DFT results

r²SCAN+rVV10 run on Na2AuSb [Cmcm] finished: shear modulus = 16 GPa, Young's modulus = 41 GPa
r2SCAN run on Re2OsAl4Si2 [P4/mmm] finished: shear modulus = 172.5 GPa, Young's modulus = 409 GPa